DFT results

Rb2MgSnSe4 (rubidium magnesium tin selenide) [I-4] | r2SCAN+D3(BJ)-ATM | calculated VBM–CBM gap 2.4 eV
Ti3AsN2 [P63/mmc] | HSE06 | calculated VBM–CBM gap 0.0 eV
intermetallic W3Ti [Ama2] | rMS-RPBEl | calculated VBM–CBM gap 0.0 eV
Y2S2Se [Immm], +4.5% shear strain between [010] and [100] | DD-r2SCANH | calculated VBM–CBM gap 3.1 eV
Mg4HgSTe4 [R3m] | HSE06 | calculated VBM–CBM gap 1.5 eV
beta-V2O5 | LDA+U | calculated VBM–CBM gap 1.9 eV [lab value: V2O5 (Pmmn): band gap 2.34 eV]
BaSeSO6 [R3] | rVV10 | calculated VBM–CBM gap 3.1 eV
intermetallic MoAg [P2_1/m] | HSE06 | calculated VBM–CBM gap 0.0 eV
V2CAsP [P2/m] | rVV10 | calculated VBM–CBM gap 0.0 eV
intermetallic Ta2V3W [R-3m] | revTPSS | calculated VBM–CBM gap 0.0 eV
Li2HgSiSSe3 [Cm] | PBEsol | calculated VBM–CBM gap 1.3 eV
intermetallic YTiPdCu [F-43m] | HSE06 | calculated VBM–CBM gap 0.0 eV
ordered Cd0.75Zn0.25Se [R3m] | LDA | calculated VBM–CBM gap 0.4 eV
CdHg4STe4 [Imm2], on the lattice of MgHg4STe4 | HSE06 | calculated VBM–CBM gap 0.2 eV
monoclinic NO2 [P2_1/c] | HSE06+D3 | calculated VBM–CBM gap 4.4 eV
YAl [Cmcm] | HSE03 (remark: doubtful: it relaxed to a cell whose proportions differ from the given one's by over 8%) | calculated VBM–CBM gap 0.0 eV